With r²SCAN+rVV10, we obtain for a Mo atom (in Cl3HMoS; bonded to 3 Cl and S, and to O of the surface) of the adsorbed product of the step O-MoCl4* + H2S → O-MoCl3(SH)* + HCl (earlier: MoCl5 binds at O-H and loses Cl as HCl) on (101) face of alpha-cristobalite SiO2 carrying 4.9 hydroxyls per square nanometre as single silanols (surface coverage 0.61 nm⁻²) (remark: the product may have lower forms) a smallest bonded Mo–Cl distance of 2.26 Å, a length of the longest molybdenum–chlorine bond of 2.39 Å, a bonded Mo–S distance of 2.28 Å, a Mo–O(surf) bond length of 1.81 Å and a vertical offset Δz from the highest non-H atom of the pre-adsorption surface of 1.4 Å.

With r²SCAN+rVV10, we obtain for a Mo atom (in Cl4Mo; bonded to 4 Cl, and to 3 O of the surface) of the adsorbed product of the step MoCl5 → MoCl4* + Cl* on clean α-Al2O3(0001) surface (surface coverage 0.73 nm⁻²) (remark: the product may have lower forms) a smallest bonded Mo–Cl distance of 2.31 Å, a length of the longest molybdenum–chlorine bond of 2.63 Å, a smallest r(Mo–O) to a substrate atom of 1.87 Å, a longest adsorbate–surface Mo–O bond of 2.19 Å and a vertical offset Δz from the highest non-H atom of the pre-adsorption surface of 1.4 Å.